Simulation summary

| compound | symmetry | case | functional | remark | result |
|---|---|---|---|---|---|
| the reaction CH3NH* → CH3* + NH* on Ni-terminated δ-Ni2Si(100) (axes b < a < c) | - | - | optB88-vdW//rev-vdW-DF2 | not checked against measurements | reaction energy relative to isolated adsorbed species, without coadsorbate interactions 0.32 eV |
| amorphous oxide with a metal composition of In:Ga:Zn = 2:1:1 | - | O atom (neighbours In at 2.05 Å (which has 4 O), In at 2.07 Å (5 O), In at 2.12 Å (5 O); 2.22 Å from the defect) at an O vacancy (charge +2; the missing O was bonded to 2 In and 2 Ga; nearest metals In at 2.2 Å, In at 2.5 Å, Ga at 2.5 Å, Ga at 2.6 Å and In at 3.0 Å) | HSE06 on r²SCAN geometries | such values missed their lab check; a learned potential made the glass; includes a lasting rearrangement of the glass | ¹⁷O quadrupolar coupling constant C_Q 5.37 MHz; asymmetry parameter of the nuclear quadrupole interaction 0.55 |
| unmodified copper (100) | - | ordered monolayer of the phosphonic acid C11H25O3P (R-PO(OH)2 → RPO3H* + ½ H2, R = undecyl), 3.94 molecules per nm², 1 per cell | rev-vdW-DF2 | this kind of calculation missed its lab check | film thickness from the topmost atom of the uncoated substrate to the topmost atom of the monolayer, ignoring hydrogen 13.0 Å |
| surface step HCOOH* + Cl* → HCOO* + HCl* on the (110) face of tungsten | - | - | rev-vdW-DF2 | this method missed its lab check; a lower path, on which other bonds change too, may exist | activation energy Ea (reference: reactants adsorbed separately) 1.49 eV |
| ZnInGaO4 (indium gallium zinc oxide) | R3m | silicon substitutional on gallium, ordered model, charge +1, no free-carrier scattering, 1e20 defects/cm³ | HSE06 (partly with r²SCAN force constants) + T-matrix and Boltzmann transport | the same calculation in r2SCAN missed its lab check on dopants that give free carriers; the defect's scattering is probably a little low; the real, disordered material conducts heat much less well | average defect scattering rate of 0.5 THz phonons from the force-constant difference alone 0.0028 ns⁻¹; average defect scattering rate of 1 THz phonons from the force-constant difference alone 0.040 ns⁻¹; average defect scattering rate of 1.5 THz phonons from the force-constant difference alone 0.19 ns⁻¹; average defect scattering rate of 2 THz phonons from the force-constant difference alone 0.79 ns⁻¹; average defect scattering rate of 3 THz phonons from the force-constant difference alone 24 ns⁻¹; average defect scattering rate of 4 THz phonons from the force-constant difference alone 9.6 ns⁻¹ |
| gas-phase reaction ReCp(CO)2(CNMe) → ReCp(CO)2 + CNMe | - | CNMe: methyl isocyanide | a collision-limit estimate on ωB97M(2)//PBE0-D3(BJ) | not checked against measurements | upper bound on log10(k∞/s⁻¹) at 200 °C -14.6; upper bound on log10(k∞/s⁻¹) at 300 °C -8.9; upper bound on log10(k∞/s⁻¹) at 400 °C -5.0 |
| free pair of neutral aluminum and hafnium atoms | - | lowest electronic state found, spin-unrestricted | scalar-relativistic r²SCAN | - | spin-squared expectation value ⟨S²⟩ at 2 Å 0.86; spin-squared expectation value ⟨S²⟩ at 2.2 Å 4.26; spin-squared expectation value ⟨S²⟩ at 2.4 Å 4.20 |
| alpha-quartz silica | P3_221 | phosphorus substitutional on oxygen, net spin 0 μB at charge +5 and 1 μB at charge +4 | DD-r²SCAN | it has rearranged away from the named sites; an unsure charge correction; such values missed their lab check | photon energy of vertical emission on electron capture at charge +5, if radiative 4.57 eV; vertical photoionisation energy for electron release from charge state +4 9.76 eV; vertical emission energy for radiative capture of a hole by the defect in charge state +4 0.82 eV; vertical optical transition energy for hole ionization at q = +5 6.01 eV |
| tetragonal (P42/nmc) ZrO2 with S on 6.25% of the anion sites | - | stress-free, Zr32O60S4 cell | DFT (LDA) | not checked against measurements; the tetragonal cell is distorted, and is tetragonal only on average | smallest pseudocubic lattice constant 5.117 Å; intermediate pseudo-cubic cell parameter 5.135 Å; length of the longest pseudocubic cell edge 5.240 Å |
| the reaction Ru(EtCp)* → Ru* + (EtCp)* on Ru/Si-terminated CsCl-type RuSi(110) | - | - | harmonic transition-state theory on rev-vdW-DF2 | this method missed its lab check on barriers | log10 of the forward rate constant in s⁻¹ at 200 °C -11.4; log10 of the forward rate constant in s⁻¹ at 300 °C -7.2; log10 of the forward rate constant in s⁻¹ at 400 °C -4.2; log10 of the backward rate constant in site⁻¹ s⁻¹ at 300 °C and unit coverages 7.8 |
| diamond-cubic germanium | - | divacancy, at the measured lattice, charge -3, spin 1/2, about C1 symmetry, nucleus: Ge with 3 Ge at 2.48 to 2.50 Å, 3.34 Å from the atom with the most spin | PBEsol on HSE06 geometries | probably depends on the cell's size; sensitive to the k-mesh | spin density integrated over the atom's Voronoi cell 0.018 electrons |
| the aqueous equilibrium [Ru(H2O)6]³⁺ + H2P2O7²⁻ ⇌ [Ru(H2P2O7)(H2O)5]⁺ + H2O | - | ligand, in any protonation state: pyrophosphate | ωB97M-V/SMD//B3LYP-D4 with 12 explicit outer waters | this method missed its lab check; the method's mean absolute error on like measurements is 1.8 log units | binding constant expressed as log10 K at 25 °C 5.0; standard Gibbs free energy of reaction at 25 °C -28.3 kJ/mol |
| amorphous HfO2 with 6.7 OH per nm² | - | MoO2Cl2 adsorbed on a full inhibitor layer of (dimethylamino)trimethylsilane (bound by SiMe3(NMe2) + H* → SiC3H9* + C2H7N; 2.5 per nm²), less one molecule per cell,, 1.19 nm² cell | transition-state theory on optB88-vdW//r²SCAN+rVV10 | not checked against measurements; one patch of a glass that a learned potential made; with estimated vibrations | kB T² d ln k_des/dT for molecular desorption at 400 °C 1.45 eV; log10(k_des/s⁻¹) for molecular desorption at 250 °C 4.7; log10(k_des/s⁻¹) for molecular desorption at 400 °C 7.8; log10(k_des/s⁻¹) for molecular desorption at 550 °C 9.8 |
| In-Zn-O in the amorphous phase (In:Zn at. ratio 1:1) | - | O atom (bonded to 3 In and 1 Zn; 2.53 Å from the defect) at interstitial H (charge -1; as H on metal; nearest metals In at 1.8 Å, Zn at 1.9 Å, In at 2.5 Å, In at 2.8 Å and Zn at 2.8 Å) | LAK on r²SCAN geometries | such values missed their lab check; a learned potential made the glass; usually not the lowest form at this charge | ¹⁷O quadrupolar coupling constant C_Q 1.07 MHz |
| gas-phase dissociative electron attachment e⁻ + MoCp(NH2)2 → MoCp(NH2) + NH2⁻ | - | - | ωB97M-V//ωB97X-D3(BJ) | not checked against measurements; a ground state's spin is unsure | thermodynamic threshold energy at 0 K 2.51 eV |
| gaseous ZrF4(OMe2)⁺ | - | doublet, in loosely held pieces, cation of: (dimethyl ether)tetrafluorozirconium | ωB97X-D3(BJ) | - | Hirshfeld charge of the zirconium atom 1.10 e; lowest net atomic charge on F from Hirshfeld population analysis -0.26 e; highest q_Hirshfeld among the F atoms -0.24 e; Hirshfeld spin population on the Zr atom 0.00; Hirshfeld spin on each F 0.00 |
| breaking of the Si-O bond in a cluster model of SiO2, Si(OSiH3)F2-OSiH3, on reaction with HCl in the aqueous phase | - | 3 further explicit waters, etchant at 1 mol/L, its parts already together, a second alternative to the lowest path found, associative path | PBE0-D3(BJ)/SMD//B3LYP-D4 | this method missed its lab check | activation free energy at 25 °C (largest rise from the reactants or any earlier minimum) 105.4 kJ/mol |
| bare Mo(110) slab | - | bis(ethylcyclopentadienyl)ruthenium adsorbed on a full inhibitor layer of butanethiol (bound by BuSH → C4H9S* + ½ H2; 5.9 per nm²), 1.54 nm² cell | r²SCAN+rVV10 | - | interatomic distance of the closest molecule–inhibitor hydrogen–hydrogen pair 2.24 Å; height of the precursor Ru atom above the topmost heavy atom of the undisturbed layer 3.5 Å; net Bader charge of the adsorbed molecule 0.01 e |
| CH3C(C)N on the mixed aluminum/nickel-terminated NiAl (110) surface | - | - | rev-vdW-DF2 | - | minimum adsorbate–surface C–Ni distance 1.91 Å; minimum adsorbate–surface C–Al distance 1.97 Å; minimum adsorbate–surface N–Al distance 1.93 Å; minimum adsorbate–surface N–Ni distance 2.03 Å; maximum C–C bond distance in the adsorbate 1.50 Å; d_C–H of the adsorbed species 1.10 Å |
| bare Ru(0001) vs. methylated a-SiO2 as a SiOCH model (2.8 nm⁻² Si-CH3, 1.4 nm⁻² OH) | - | initial uptake of tricarbonyl(trimethylenemethane)ruthenium after the inhibitor 1,3-dimethylimidazol-2-ylidene (100 Pa; a full layer wherever it stays), precursor at 10 Pa | transition-state theory on r²SCAN+rVV10 (no better than guessing on published processes) | this method missed its lab check on sticking probabilities; first steps on ideal surfaces, not a film's selectivity; one patch of a glass that a learned potential made; the limits are for a further step that takes 1 s or no time; the slab may have a lower form; this approach missed its lab check on selectivity; uptake on Ru(0001) may be too low; uptake on SiOCH may be too low | lower limit of log10 of the uptake-rate ratio Ru(0001)/SiOCH at 250 °C -29.5; lower limit of log10 of the uptake-rate ratio Ru(0001)/SiOCH at 350 °C -24.9; upper limit of log10 of the uptake rate on Ru(0001) over that on SiOCH at 250 °C -28.1; upper limit of log10 of the uptake rate on Ru(0001) over that on SiOCH at 350 °C -21.6 |
| transition state in the aqueous cleavage of the Ti-N bond of Ti(NH2)3-NHTi(NH2)3 (a cluster model of a nitrogen-rich nitride of Ti) by water | - | 3 further explicit waters, in pure water, hydrolysis; at this point: Ti-N breaks | ωB97M-V/SMD//B3LYP-D4 | - | Ti-N Wiberg bond order (bond to the leaving group) 0.06; central Ti atomic charge (IAO) 1.27 e; IAO atomic charge on the departing N atom -1.03 e |
| Ti(NH2)Cl2* + H* → Ti(NH2)Cl* + HCl* on TiN(100) (N/Ti termination) | - | - | harmonic transition-state theory on rev-vdW-DF2 | this method missed its lab check on barriers; only an estimate, as no saddle converged; a reactant or product has no intact minimum | 200 °C forward rate constant per site at unit coverages, log10(k/s⁻¹) -8.6; 300 °C forward rate constant per site at unit coverages, log10(k/s⁻¹) -4.7; 400 °C forward rate constant per site at unit coverages, log10(k/s⁻¹) -1.9 |
| porous OSG low-k dielectric (SiCOH) with Si:CH3 = 3:2 (represented by Si27C18O45H54) | - | reaction Si-CH3 + HCl → Si-Cl + CH4 of one molecule with one Si-CH3 bond, lowest found in a search over such bonds | PBE0-D3(BJ) on r²SCAN+rVV10 geometries | barely checked against measurements; the glass is a bond-switching model; probably about 0.2 eV too low, to judge by coupled cluster on molecules | saddle-point energy (isolated molecule + pristine glass taken as zero) 1.50 eV |
| interstitial H near the interface of amorphous Al2O3 on β-Ga2O3(-201) | - | 5.3 Å into the amorphous Al2O3 from interface 1, bonded to 1 O at charge +1, bonded to 2 Al at charge -1, Fermi level at the VBM of β-Ga2O3, against H2 molecules | HISS | one site in one model; not checked against measurements | formation energy (q = +1) -4.65 eV; formation energy (q = 0) 2.62 eV; formation energy (q = -1) 5.78 eV |